Calculations on polar Pca2₁ ZrO2 with cation-site fractions of 6.25% Ga and 6.25% Ta (stress-free, one SQS (Zr28Ga2Ta2O64), homogeneous switching, polar layers become spacers and spacers become polar) with DFT (PBEsol) (remark: the same calculation in r2SCAN+rVV10 missed its lab check; another path to the same state is lower; real films switch at far lower fields) yield a forward intrinsic coercive field (maximum-slope estimate from the switching path) of 12.3 MV/cm and an intrinsic coercive field from the maximum slope of the switching path, backward of 10.3 MV/cm.
With r²SCAN+rVV10, we obtain for La-doped wurtzite AlN with La on 4.17% of cation sites (no applied stress, one quasirandom Al46La2N48 supercell, single-domain homogeneous reversal by way of the h-BN-type structure) (remark: this method missed its lab check; real films switch at far lower fields) a forward intrinsic coercive field (maximum-slope estimate from the switching path) of 32.7 MV/cm and an intrinsic coercive field from the maximum slope of the switching path, backward of 32.7 MV/cm.
With DFT (LDA), we obtain for Pca2₁ HfO2 with 6.25% Si on the cation sites (film orientation (111), biaxial strain 0%, one Hf30Si2O64 SQS, switching path: uniform, via tetragonal) (remark: the same calculation in r2SCAN+rVV10 missed its lab check; the tetragonal structure is distorted; real films switch at far lower fields) a forward intrinsic coercive field (maximum-slope estimate from the switching path) of 13.1 MV/cm and an intrinsic coercive field from the maximum slope of the switching path, backward of 14.9 MV/cm.
With DFT (LDA), we obtain for vacancy-compensated Ca-doped Pca2₁ Hf0.5Zr0.5O2, Ca on 3.12% of cation sites and vacancies on 1.56% of O sites ((001)-oriented film at +3% epitaxial strain, biaxial, one Zr16Hf15CaO63 special quasirandom structure, uniform switching in which polar layers become spacers and vice versa) (remark: the same calculation in r2SCAN+rVV10 missed its lab check; real films switch at far lower fields) a forward intrinsic coercive field (maximum-slope estimate from the switching path) of 27.2 MV/cm and an intrinsic coercive field from the maximum slope of the switching path, backward of 23.3 MV/cm.
Calculations on AlN (wurtzite) ((0001) thin film, in-plane biaxial strain -2%, homogeneous ferroelectric switching along the path through the planar h-BN-like configuration) with DFT (LDA) (remark: the same calculation in r2SCAN+rVV10 missed its lab check; real films switch at far lower fields) yield a forward intrinsic coercive field (maximum-slope estimate from the switching path) of 48.0 MV/cm and an intrinsic coercive field from the maximum slope of the switching path, backward of 48.1 MV/cm.
With DFT (PBEsol), we obtain for polar orthorhombic (Pca21) ZrO2 with In on 12.5% of the cation sites and compensating vacancies on 3.12% of the O sites (stress-free, one quasi-random Zr28In4O62 cell, uniform polarization reversal through the tetragonal structure) (remark: the same calculation in r2SCAN+rVV10 missed its lab check; real films switch at far lower fields) a forward intrinsic coercive field (maximum-slope estimate from the switching path) of 9.6 MV/cm and an intrinsic coercive field from the maximum slope of the switching path, backward of 5.7 MV/cm.
With r²SCAN+rVV10, we obtain for vacancy-compensated Mg-doped Pca2₁ Hf0.5Zr0.5O2, Mg on 3.12% of cation sites and vacancies on 1.56% of O sites ((111)-oriented film at -3% epitaxial strain, biaxial, one Zr16Hf15MgO63 special quasirandom structure, uniform switching in which polar layers become spacers and vice versa) (remark: this method missed its lab check; real films switch at far lower fields) a forward intrinsic coercive field (maximum-slope estimate from the switching path) of 8.7 MV/cm and an intrinsic coercive field from the maximum slope of the switching path, backward of 5.9 MV/cm.
With DFT (r2SCAN), we obtain for Gd–Si co-doped polar o-phase Hf0.5Zr0.5O2 (Pca2_1) with Gd on 6.25% and Si on 3.12% of cation sites, compensated by vacancies on 1.56% of O sites (zero stress, one Zr15Hf14Gd2SiO63 SQS supercell, coherent switching path through the t-phase) (remark: the same calculation in r2SCAN+rVV10 missed its lab check; real films switch at far lower fields) a forward intrinsic coercive field (maximum-slope estimate from the switching path) of 7.1 MV/cm and an intrinsic coercive field from the maximum slope of the switching path, backward of 5.6 MV/cm.
With DFT (r2SCAN), we obtain for vacancy-compensated Sr-doped Pca2₁ ZrO2, Sr on 3.12% of cation sites and vacancies on 1.56% of O sites ((111)-oriented film at -1% epitaxial strain, biaxial, one Zr31SrO63 special quasirandom structure, uniform switching in which polar layers become spacers and vice versa) (remark: the same calculation in r2SCAN+rVV10 missed its lab check; real films switch at far lower fields) a forward intrinsic coercive field (maximum-slope estimate from the switching path) of 8.3 MV/cm and an intrinsic coercive field from the maximum slope of the switching path, backward of 5.5 MV/cm.
With r²SCAN+rVV10, we obtain for La-doped wurtzite Al0.75Sc0.25N with La on 8.33% of cation sites ((0001) epitaxial film, biaxial strain of +2%, alloy modelled by one Al32Sc12La4N48 SQS, spatially uniform P reversal passing through hexagonal BN-like layers) (remark: this method missed its lab check; real films switch at far lower fields) a forward intrinsic coercive field (maximum-slope estimate from the switching path) of 21.5 MV/cm and an intrinsic coercive field from the maximum slope of the switching path, backward of 20.2 MV/cm.
Calculations on polar Pca2₁ HfO2 with cation-site fractions of 6.25% Lu and 6.25% Nb (zero stress, one Hf28Lu2Nb2O64 SQS supercell, coherent switching path through the t-phase) with DFT (PBEsol) (remark: the same calculation in r2SCAN+rVV10 missed its lab check; real films switch at far lower fields) yield a forward intrinsic coercive field (maximum-slope estimate from the switching path) of 17.6 MV/cm and an intrinsic coercive field from the maximum slope of the switching path, backward of 17.2 MV/cm.
Calculations on wurtzite GaN with Mg on 2.08% of the cation sites and O on 2.08% of the anion sites (stress-free, one quasi-random Ga47MgN47O cell, uniform polarization reversal through the layered hexagonal structure) with DFT (r2SCAN) (remark: the same calculation in r2SCAN+rVV10 missed its lab check; real films switch at far lower fields) yield a forward intrinsic coercive field (maximum-slope estimate from the switching path) of 38.6 MV/cm and an intrinsic coercive field from the maximum slope of the switching path, backward of 38.6 MV/cm.